LAK on r2SCAN geometries gives an O atom (bonded to 1 In, 1 Ga and 2 Zn; 2.53 Å from the defect) at interstitial H (charge +1; as a hydroxyl; nearest metals Ga at 2.4 Å, Zn at 2.5 Å, Zn at 2.7 Å, Zn at 2.8 Å and Ga at 2.9 Å) in amorphous InGaZnO4 (remark: such values missed their lab check; a learned potential made the glass; includes a lasting rearrangement of the glass) a quadrupole coupling C_Q of ¹⁷O of -2.99 MHz.